Calculated properties

Q: What does HSE06-D3(BJ)//r2SCAN+rVV10 with a ωB97M-V cluster correction give for the etch step (*O)3Si(OH) + HF(g) → (*O)3SiF + H2O(g) (HF replacing OH, with a neighbouring group of the surface as the proton's relay) on α-quartz SiO2(10-10) with 7.6 vicinal silanols per nm² (1.31 nm² cell) (remark: not checked against measurements)?
A: The E_ads of the reactant (negative if bound) is -0.63 eV, the E_rxn (non-interacting products minus non-interacting reactants) is -0.02 eV, the E(adsorbed products) − E(separated reactants) is -0.37 eV and the desorption energy E_des of the volatile product is 0.35 eV.

Q: What does rev-vdW-DF2//r2SCAN+rVV10 give for the etch step (*Si)2(*SiI)SiI + HI(g) → (*Si)(*SiI)SiI2 + *SiH (HI breaking the Si-Si back bond) on Si(100)-(2×1), with one I on each dimer atom (1.18 nm² cell) (remark: not checked against measurements; includes the strain of a crowded layer)?
A: The E_ads of the reactant (negative if bound) is -0.24 eV and the E(product) − E(separated reactants) is 1.14 eV.